Simulation summary

crystal & space group & theory & result \\
\hline
TaGe2 & P6222 & r²SCAN & bulk modulus 164 GPa \\
InO & I4/mmm & derived from AMSET without the carriers' screening of phonons (r²SCAN's bands fitted to HSE06's, with spin-orbit coupling), and from the phonons' Boltzmann equation (r²SCAN) & peak figure of merit with holes at 600 K for the lattice scaled from 300 K 0.050 \\
Na4NiPdC12 & P4/mmm & HSE06 & calculated band gap 2.6 eV \\
AlHf4Se8 & F-43m & r²SCAN+rVV10 & volume 23 Å³ per atom \\